crystal & space group & system & theory & remark & result \\
\hline
Ga$_5$As$_3$Se$_3$ & Pmm2, orthorhombic & T/K = 300 & r²SCAN+rVV10 & - & median v$_g$ (heat carriers, lowest-κ direction) 1.4 km s⁻¹; median relaxation time of heat-carrying phonons along the lowest-κ direction 54 ps \\
TaSe$_3$ & P2$_1$/m, monoclinic & - & r²SCAN + SOC & The undoped crystal's own electrons and holes change the coefficient by 10 μV/K or more up to 10²⁰ per cm³ at 300 K, up to 10²¹ at 600 K and up to 10²¹ at 900 K, and the second set's often at heavier doping and lower temperature too. Those values hang on the overlap, and on giving electrons and holes the same relaxation time. r2SCAN can close a real gap. HSE06 gives these bands no gap & intrinsic S at T = 300 K (DOS scattering model) -52 μV K⁻¹; intrinsic S at T = 600 K (DOS scattering model) -73 μV K⁻¹; intrinsic S at T = 900 K (DOS scattering model) -75 μV K⁻¹ \\
BaAl(BO$_3$)F$_2$ & P6$_3$/m, hexagonal & T/K = 300 & r²SCAN & - & a-axis lattice thermal conductivity of a single 100 nm grain 2.6 W/(m·K); b-axis lattice thermal conductivity of a single 100 nm grain 2.6 W/(m·K); κ$_L$ along c in a single 100 nm grain 1.9 W/(m·K) \\
Ca$_5$N$_2$S$_2$ & C2/m, monoclinic & - & r²SCAN & - & root-mean-square displacement of calcium atoms along a at 298 K 0.093 Å; square root of the b-axis mean-square displacement of Ca at 298 K 0.092 Å; rms thermal displacement of Ca atoms parallel to c at 298 K 0.098 Å; root-mean-square displacement of nitrogen atoms along a at 298 K 0.096 Å; square root of the b-axis mean-square displacement of N at 298 K 0.084 Å; rms thermal displacement of N atoms parallel to c at 298 K 0.096 Å \\